Crystal & Symmetry & Case & Theory & Remark & E$_m$ along [010] (no ZPE) [eV] & Migration energy E$_m$ along [010] including r2SCAN ZPE [eV] \\
\hline
iridium monosilicide & No. 62 & $\mathrm{F_{i}}$ diffusion, resting state: F_Si + kicked-out Si & RPBE on rescaled r2SCAN geometries & not checked against measurements; the barrier along one axis is at rougher settings; one hop wasn't confirmed by a DFT saddle, so a barrier may be higher & 0.50 & 0.48 \\